DFT results

Q: What does WC give for the (110) face of LiMg2Ag (Fm-3m) (7.1 Å thick film)?
A: The calculated band gap is 0.00 eV.

Q: What does PBE0@PBE give for the (001) surface of cubic CsO4Cl (F-43m) (12.1 Å film)?
A: The calculated band gap is 8.07 eV.